## NbIr in P4/mmm, No. 123
DFT-r2SCAN results
remark: not checked against measurements; the lattice has imaginary phonons at 295 K in one or more functionals
Nb s contribution to the projected density of states at the Fermi level: 5 %
Nb p-orbital share of the PDOS at E_F: 2 %
Nb d-state weight in the summed PDOS at E_F: 60 %
Ir s contribution to the projected density of states at the Fermi level: 2 %
Ir p-orbital share of the PDOS at E_F: 4 %
Ir d-state weight in the summed PDOS at E_F: 27 %